DFT-r2SCAN gives Mg4NiGa12 [Im-3m] an E_f of -0.09 eV per atom.

r2SCAN+rVV10 gives silver aluminum selenide [P2₁2₁2₁] an E_f of -0.70 eV per atom.

r2SCAN+U gives Cu₂Ta₂Nb₂O₁₁ [C2/c] an E_f of -2.63 eV per atom.

r2SCAN+rVV10 gives Ca₂TeIBr [R3m] an E_f of -2.01 eV per atom.

HSE06+D3 gives CuAlGe₂P₄ [I4̄2m] an E_f of -0.25 eV per atom.

r2SCANh gives ScNb₃O₆ [P6₃22] an E_f of -2.97 eV per atom.

r2SCAN+rVV10 predicts that NaBi₃S₄ [Pm3̄m] has an E_f of -0.48 eV per atom.

optB86b-vdW predicts that rhenium tetrafluoride [I4/mmm] has an E_f of -1.93 eV per atom.

r2SCANh gives Ba₃Nb₅O₁₄N [Pc] an E_f of -2.98 eV per atom.

r2SCAN+U gives cubic perovskite strontium manganite an E_f of -2.51 eV per atom.

DFT-r2SCAN predicts that Ba₃Ga₂Ge₄ [P6̄2m] has an E_f of -0.63 eV per atom.

r2SCAN+rVV10 predicts that ZnGa2SiSb4 [I-42m] has an E_f of -0.10 eV per atom.

DFT-r2SCAN predicts that LiHf₃N₄ [I4̄3m] has an E_f of -1.79 eV per atom.

rev-vdW-DF2 predicts that PdGeS₃ [C2/m] has an E_f of -0.38 eV per atom.

r2SCAN+rVV10 gives BaSr2CaSnSeS4 [Pmn21] an E_f of -2.02 eV per atom.

DFT-r2SCAN predicts that LiWSbO₆ [Pbcn] has an E_f of -2.00 eV per atom.

optB86b-vdW predicts that (NH₄)₂BiTeF₃ [P3m1] has an E_f of -0.94 eV per atom.

rev-vdW-DF2 gives Tl2PbO2 [Cm] an E_f of -0.80 eV per atom.

DFT-HSE06 predicts that potassium disilicate [Pbcn] has an E_f of -2.60 eV per atom. As measured, K2Si2O5 (monoclinic, Cc) has a formation enthalpy of -2508.7 kJ/mol (298 K).

r2SCAN+U predicts that Li2TiO3 [Imm2] has an E_f of -2.86 eV per atom. In the lab, Li2TiO3 (A) shows a formation enthalpy of -1670.7 kJ/mol (298 K).

DFT-r2SCAN predicts that LiTl2CrF6 [Fm-3m] has an E_f of -2.71 eV per atom.

DFT-r2SCAN gives 211 MAX phase Ti₂AlC an E_f of -0.79 eV per atom.

r2SCAN+rVV10 gives ordered Mg₀.₂Zn₀.₈Te [P3m1] an E_f of -0.62 eV per atom.

DFT-r2SCAN gives sodium tetraiodoaluminate [Pnna] an E_f of -1.02 eV per atom.